- freestanding (112)-oriented tetragonal Hf$_{0.5}$Zr$_{0.5}$O$_{2}$ (P42/nmc) thin film with a thickness of 8 cation layers, indexed on a 3.6 × 3.6 × 5.2 Å cell, Hf and Zr in alternate planes, at +1.5% biaxial strain, bare: r2SCAN+rVV10 (remark: the same calculation in HSE06 missed its lab check; it may have no barrier to the lower form; only metastable; the k-mesh can miss a band edge) ionisation energy (from the bulk band edge, mean of both faces) 7.12 eV